Computed values

| Formula | Functional | Remark | Result |
|---|---|---|---|
| stannite-type Cu2CdGeTe4(001) with a CsCl-type TbMg(100) overlayer | r²SCAN+rVV10 with HSE06 band edges | this method failed a lab check: a barrier's change between two metals on one substrate; 4f levels left out | electron barrier height 0.45 eV; hole barrier height 0.07 eV |
| a-Ti0.7Zn0.3O1.24N0.31 gate dielectric on gallium nitride | r²SCAN with hybrid band edges | a learned potential made the glass | valence-band offset ΔEv (barrier for holes from GaN into Ti0.7Zn0.3O1.24N0.31) -0.083 eV |
| ScRh on SiGe(110) | r²SCAN with HSE06 band edges | this method failed its lab check | electron barrier height 0.57 eV; hole barrier height 0.46 eV |
| germanium/AlGaAs (Al content 75%) heterojunction, (110) orientation, at the in-plane lattice constant of Ge | HSE06 + spin-orbit coupling | - | ΔEv (Ge relative to Al0.75Ga0.25As) 1.092 eV; computed Eg(Ge) 0.716 eV; computed Eg(Al0.75Ga0.25As) 1.952 eV |